We ran HSE06 with spin-orbit coupling on rock-salt LaP (space group Fm-3m) (structure relaxed with r2SCAN+rVV10) and found that its calculated direct gap E_g^dir is 0.38 eV.